Simulation summary

1. orthorhombic Zr3Ni2Si3(130) surface (Cmcm), treated as non-magnetic: r2SCAN E_vac − EF 4.13 eV
2. orthorhombic Ta3Ni4Si4(121) surface (Immm), treated as non-magnetic: r2SCAN E_vac − EF 4.57 eV
3. PtCu2Ag5 (P4/mmm), (112) surface: r2SCAN E_vac − EF 4.63 eV
4. orthorhombic YAu3(001) surface (Pmmn): r2SCAN E_vac − EF 4.31 eV